First-principles data

## Ca3NiGa3Si2 (space group P-62m, #189)
r²SCAN results
plasma frequency ω_p: 3.41 eV
rms band velocity at the Fermi level: 5.42 ×10⁵ m/s
ρ·λ: 25.1 ×10⁻¹⁶ Ω m²
lowest free-carrier plasma energy: 2.82 eV
maximum plasma energy ħω_p: 3.66 eV
resistivity × MFP along the best axis: 23.1 ×10⁻¹⁶ Ω m²